DFT results

According to Boltzmann equation in PET-MAD, on a structure that the potential relaxed and DFT didn't, LiBaYMg₂Ag₂Sb₄ in P2₁/m, No. 11 (temperature: 300) has a directionally averaged lattice contribution to the thermal conductivity at 300 K (MLFF + BTE) of 0.86 W/(m K), a κ_L along the highest-κ_L direction (BTE, MLIP, 300 K) of 1.03 W/(m K), a lattice thermal conductivity along the least conductive direction at 300 K (BTE, machine-learned potential) of 0.60 W/(m K), a max/min LTC anisotropy at 300 K (MLIP-BTE) of 1.73, a κ_L,avg (300 K, isotopically pure, BTE, MLIP) of 0.86 W/(m K) and a MLIP-predicted mean relative line width of the phonon modes at 300 K from the Peierls-Boltzmann equation of 4.88 %.